We ran optB88-vdW on a neutral Ta-on-Te antisite in ZrTaSe2Te2 (space group P-3m1) (24-atom cell, from the pure elements) (remark: doubtful: it includes the strain energy of another functional's geometry) and found that its defect formation enthalpy ΔH$_{f}$ is 2.62 eV. We ran BLYP+D3 on the (10-10) surface of CdZn2S3 (space group P31m) (5.8 Å film) and found that its electron affinity (EA) is 3.11 eV. We ran r2SCAN+SOC on the (100) surface of LaCuAlSi2 (space group I-4m2) (6.1 Å film) and found that its calculated bandgap is 0.00 eV. When V substituting for Ti (site 1 of 3) in ZrTi5C6 (space group P-3m1) (20% V) is calculated with AM05, the electronic density of states near the Fermi level (within about 0.4 eV) is 0.251 states/eV per atom. When the (101) surface of AlTa$_{2}$ (space group No. 140) (17.8 Å thick) is calculated with DFT-LDA, the electronic density of states near the Fermi level (within about 0.2 eV) is 0.715 states/eV per atom. When P substituting for S (next to 3 W) in W3VS6Se2 (space group Imm2) (1 in 12) is calculated with r2SCAN+D3(BJ), the unit-cell edge length a is 3.216 Å, the lattice parameter b is 24.59 Å, the unit-cell edge length c is 5.563 Å, the ⟨d$_{NN}$⟩ (dopant site, 3-fold coordination) is 2.395 Å and the relative change in mean atomic volume is -0.139 %. When the (10$\bar{1}$0) surface of Al$_{4}$NiRh$_{2}$Ir (space group No. 166) (3.6 Å thick) is calculated with HSE (remark: doubtful: it includes the strain energy of another functional's geometry), the surface energy γ is 2.25 J/m2. When the (10$\bar{1}$0) surface of SnCe (space group No. 194) (3.8 Å thick) is calculated with r²SCAN (remark: doubtful), the electronic density of states near the Fermi level (within about 0.2 eV) is 1.696 states/eV per atom. We ran vdW-DF2 on the In$_{Mn}$ defect in θ-manganese mononitride (space group No. 139) (1 in every 16 substituted) and found that its electronic density of states near the Fermi level (within about 0.4 eV) is 0.416 states/eV per atom, its spin polarisation near the Fermi level is 0.17 %, its total magnetization of the cell is 4.194 μ_B and its largest atomic spin magnetic moment is 3.254 μ_B. We ran GGA-PBEsol on ordered PbS$_{0.25}$Se$_{0.5}$Te$_{0.25}$ (space group No. 12) and found that its calculated smallest valence-to-conduction band gap at the same k-point is 0.316 eV. We ran GGA-PBEsol on the (110) surface of SnRuSc$_{2}$ (space group No. 123) (6.8 Å thick) (remark: doubtful) and found that its electronic density of states near the Fermi level (within about 0.2 eV) is 0.777 states/eV per atom. When the (10-10) surface of CaCu2Si (space group R-3m) (3.5 Å film) is calculated with r²SCAN, the surface energy γ is 1.35 J/m2. When PtCo$_{7}$La$_{2}$Si$_{2}$ (space group No. 12) is calculated with DFT-LDA, the electronic density of states near the Fermi level (within about 0.4 eV) is 1.198 states/eV per atom, the spin polarisation near the Fermi level is -42.11 % and the largest atomic spin magnetic moment is 0.836 μ_B. When Sc substituting for Pb (site 2 of 2) in LiTlPb2O6 (space group R3) (1 in 8) is calculated with r2SCAN+rVV10, the total magnetization of the cell is 1 μ_B and the largest atomic spin magnetic moment is 0.176 μ_B. We ran vdW-DF-C09 on AgZn2MnS4 (space group I-42m) and found that its electronic density of states near the Fermi level (within about 0.4 eV) is 0.292 states/eV per atom, its spin polarisation near the Fermi level is 98.03 % and its largest atomic spin magnetic moment is 3.813 μ_B. We ran GGA-PBEsol on the V$_{Ti}^{0}$ defect in L21 AlMn$_{2}$Ti (supercell size: 32 atoms) (remark: doubtful) and found that its electronic density of states near the Fermi level (within about 0.4 eV) is 0.733 states/eV per atom, its spin polarisation near the Fermi level is -57.45 %, its total magnetization of the cell is 26.47 μ_B and its largest atomic spin magnetic moment is 2.190 μ_B.